Calculated properties

r²SCAN with HSE06 band edges gives interstitial Ag in CuAu-ordered GaAlAs2 (space group P-4m2) (an ordered alloy, with the pure elements as reservoirs) (remark: a lower state may be missing; not checked against measurements) a formation energy with Fermi level in mid gap of 2.08 eV and a most stable charge with Fermi level in mid gap of 1 e.
ωB97X-D3(BJ) predicts that the gas-phase reaction Ru(cyclo[CHCHCHCHN])(EtCp) + Si(OH)(NH2)3 → Ru(cyclo[CHCHCHCHN])(OSi(NH2)3) + EtCpH (second reactant: a molecular model of a silanol on nitride; surface modeled: silicon nitride; EtCpH: 1-ethylcyclopentadiene) (remark: another of the model's groups binds in the highest saddle, which may lie too low) has an activation entropy at 298 K and 1 bar (from separated reactants, singlet path) of -211.7 J/(mol K) and a zero-point contribution to the activation enthalpy (from separated reactants, singlet path) of -7.6 kJ/mol.